{"formula": "HfSe3 (100)", "sg": "P21/m, no. 11", "case": "terminated by Se over Se and Hf", "xc": "r2SCAN+rVV10", "surface energy [J/m²]": 0.4}
{"formula": "BaO13Ti6 (111)", "sg": "P-1, no. 2", "case": "terminated by O over 2 O and Ti", "xc": "r2SCAN meta-GGA", "surface energy [J/m²]": 0.9}